Computed values

* CoF₃O₂Sn₂ in Pc: r2SCAN+U+rVV10 maximum on-site magnetic moment 2.62 Bohr magnetons, magnetization 0.00 T, energy advantage of parallel spin alignment over the best alternative arrangement -14 meV per magnetic atom
* Ag₂O₅Si in I4₁/a: DFT-r2SCAN enthalpy of formation -1.13 eV/atom